Simulation summary

DFT (r2SCAN) gives ZrIrPtAu (space group Pmmm) a ΔHf of -0.75 eV atom⁻¹.
DFT (r2SCAN) gives MgZn2Al2O6 (space group R3m) a ΔHf of -2.54 eV atom⁻¹.
hybrid DFT (HSE06) gives Cr2Se3 (space group R-3c) a ΔHf of -0.84 eV atom⁻¹. Measurements on Cr2Se3 (γ) find a formation enthalpy of -246.7 kJ/mol (298.15 K, from Gibbs energy at 453 K and calorimetric entropies, electrochemical cell).
r²SCAN+D3(BJ) predicts that TeAsCl (space group P3m1) has a ΔHf of -0.40 eV atom⁻¹.
DFT-LDA predicts that TiTaW2 (space group Pmmm) has a ΔHf of -0.04 eV atom⁻¹.
DFT (PBEsol) predicts that Mg4RhCd (space group P4/mmm) has a ΔHf of -0.21 eV atom⁻¹.
DFT (PBEsol) predicts that InAuSb2 (space group Cmmm) has a ΔHf of -0.06 eV atom⁻¹.
DFT-LDA gives Ba2Mg2As2O (space group I4/mmm) (remark: doubtful: it includes the strain energy of another functional's geometry) a ΔHf of -1.55 eV atom⁻¹.
r²SCAN+rVV10 gives LuTaN2 (space group P63/mmc) a ΔHf of -1.82 eV atom⁻¹.
MACE-MPA-0 (machine-learned potential) predicts that ordered Mg0.5Zn0.5Zr (space group P4mm) has a ΔHf of -0.12 eV atom⁻¹.
DFT-LDA predicts that Tl3ClBr2 (space group Immm) has a ΔHf of -0.96 eV atom⁻¹.
DFT (r2SCAN) predicts that Y2CoPdC (space group P4/mmm) has a ΔHf of -0.60 eV atom⁻¹.
PBEsol+D3(BJ) gives NaCa2AsO (space group P4/mmm) (remark: doubtful: it includes the strain energy of another functional's geometry) a ΔHf of -1.77 eV atom⁻¹.
MACE-MPA-0 (machine-learned potential) predicts that HfRh2Co (space group P4/mmm) has a ΔHf of -0.58 eV atom⁻¹.
SevenNet-l3i5 (machine-learned potential) predicts that WNb2VC4 (space group Pmm2) has a ΔHf of -0.15 eV atom⁻¹.
AM05 predicts that YSc4InN6 (space group Pmmm) (remark: doubtful: it includes the strain energy of another functional's geometry) has a ΔHf of -1.51 eV atom⁻¹.